Hg$_3$Mg$_3$SeTe$_5$ (P3m1, no. 156)
functional: HSE06 hybrid DFT
theoretical lowest direct band-gap energy E$_{dir}$: 0.959 eV

HfZr2TiO8 (Cm), +1.5% biaxial strain in the (010) plane
functional: r²SCAN+rVV10
theoretical lowest direct band-gap energy E$_{dir}$: 3.453 eV